Calculated properties

crystal & symmetry & system & method & remark & result \\
\hline
TiPt₂Zn & I4/mmm, #139 & - & DFT (r2SCAN) & - & magnetic moment per atom 0.00 μ_B/atom \\
Hf₆TaIn₃C₆Bi₂ & P3̄m1, #164 & - & r²SCAN+rVV10 & - & volume per atom 17.2 Å^3/atom \\
PtAg2 & P63/mmc & - & DFT (r2SCAN) & - & volume per atom 16.3 Å^3/atom \\
Zn₄In₃Ga₃As₆Te₄ & P1, #1 & - & r²SCAN+rVV10 & - & computed Eg^dir 0.91 eV \\
MnFe₄Si₃ & Cmcm, #63 & - & DFT (r2SCAN) & - & modulus of elasticity in shear 94 GPa; Young modulus 239 GPa \\
Cr₂SnF₈ & P1̄, #2 & compare: mixture & DFT (LDA) & - & computed Eg (LDA) 1.40 eV \\
Co₅Al₄Si (001) surface & P4/mmm, #123 & - & DFT (r2SCAN) & - & workfunction 4.71 eV \\
CaNbBO & Cmcm & - & DFT (r2SCAN) & - & density ρ 5.20 g cm⁻³; signed distance to the hull of all other phases (positive above) 292 meV atom⁻¹; E_coh 6.13 eV/atom; DOS at EF 0.13 per eV per atom \\
HfNiCu2 & Pmmn & (012) surface, no spin & DFT (r2SCAN) & - & E_surf 1.96 J/m² \\
CaMo₂As₂ & P6̄m2, #187 & - & DFT (r2SCAN) & - & volume per atom 22.7 Å^3/atom \\
cubic Zr₂C & - & - & DFT (r2SCAN) & - & average surface energy of the equilibrium crystal shape 1.98 J/m²; fractional area of the dominant set of symmetry-equivalent faces on the Wulff polyhedron 66 %; flatness of the minimum-surface-energy crystal shape 1; equilibrium crystal shape (ECS) elongation 1; sphericity of the equilibrium crystal shape 0.90; energy of formation of a 5 nm nanocrystal -0.454 eV/atom \\
HfTi₃N₄ (101̄2) surface & P6₃/mmc, #194 & - & DFT (r2SCAN) & - & E_surf 2.03 J/m² \\
Pb₃CdS₄ & C2/m, #12 & - & r²SCAN+rVV10 & - & density ρ 7.27 g cm⁻³; signed distance to the hull of all other phases (positive above) 25 meV atom⁻¹; E_coh 3.54 eV/atom \\
Ca₂ScSbN₄ & P2/c, #13 & - & r²SCAN+rVV10 & - & modulus of elasticity in shear 115 GPa; Young modulus 279 GPa \\
Na₂Ba₄C₁₂H₇ & P3̄m1, #164 & - & r²SCAN+rVV10 & - & magnetic moment per atom 0.00 μ_B/atom \\
Ca9B6N11 & P4mm & no spin & DFT (r2SCAN) & - & formation energy from the elements -1.24 eV/atom \\
normal spinel Mg2TiO4 & Fd-3m & - & hybrid DFT (HSE06) & - & magnetic moment per atom 0.00 μ_B/atom \\
Sr₂Ag₅Zn₅ & Pmmm, #47 & - & DFT (r2SCAN) & - & modulus of elasticity in shear 27 GPa; Young modulus 71 GPa \\
ZrBr₂ & P1̄, #2 & - & r²SCAN+rVV10 & - & volume per atom 27.6 Å^3/atom \\
Ta₃O₂ & P4/mmm, #123 & - & DFT (r2SCAN) & - & modulus of elasticity in shear 124 GPa; Young modulus 316 GPa \\
MgCdTe₂ & R32, #155 & - & r²SCAN+rVV10 & - & volume per atom 42.4 Å^3/atom \\
zincblende ZnS & - & - & DFT (r2SCAN) & - & pressure dependence of the mean index of refraction d⟨n⟩/dP 0.28 10⁻³ per GPa; maximum stress-optic constant C 18.28 per TPa; maximum acousto-optic figure of merit M2 for longitudinal waves 2.17 10⁻¹⁵ s³/kg; maximum Brillouin figure of merit n⁷p²/(ρv) 69.5 10⁻⁹ m² s/kg \\
BaSr₃Te₂Se₂ (123̄2) surface & R3̄m, #166 & - & DFT (r2SCAN) & - & E_surf 0.52 J/m² \\
Ag2CoO2 & R-3m & (01-18) surface, no spin & r²SCAN+U+rVV10 & - & E_surf 1.50 J/m² \\
Ti₆InGa & P6̄m2, #187 & - & DFT (PBEsol) & - & magnetic moment per atom 0.00 μ_B/atom \\
Li₂Te·2H₂O & Cmmm, #65 & - & hybrid DFT (HSE06) & - & computed Eg 3.57 eV \\
Fe₃Al₃Si₂ & P1, #1 & - & DFT (r2SCAN) & - & computed Eg 0.00 eV \\
Te2SO7 & Pmn21 & scheme: MBD, parts: layers & HSE06+MBD (on r²SCAN+D4's structures) & - & HSE06+MBD exfoliation energy 38.6 meV/Å^2 \\
La5NiBi3 & P-62m & (20-21) surface & DFT (r2SCAN) & - & E_surf 0.83 J/m² \\
CeUSb₂ & P3̄m1, #164 & - & DFT (r2SCAN) & - & density ρ 7.65 g cm⁻³; signed distance to the hull of all other phases (positive above) 141 meV atom⁻¹; E_coh 4.57 eV/atom; DOS at EF 0.32 per eV per atom \\
Ba₄W₃S₇ & Fm3̄m, #225 & - & DFT (r2SCAN) & - & density ρ 5.96 g cm⁻³; signed distance to the hull of all other phases (positive above) 178 meV atom⁻¹; E_coh 5.27 eV/atom \\
Ta₉S & P4/mmm, #123 & - & r²SCAN+rVV10 & with spin-orbit coupling & signed distance to the hull of all other phases (positive above) 43 meV atom⁻¹ \\